Compound; Space group; System; Method; Result
Sn5Ge7; P3m1; -; DFT-r2SCAN; calculated gap between filled and empty levels 0.000 eV
SiSn; P1; N substituting for Sn (next to 2 Si and 2 Sn), 1 in 16; DFT-PBEsol; substitution energy 0.00 eV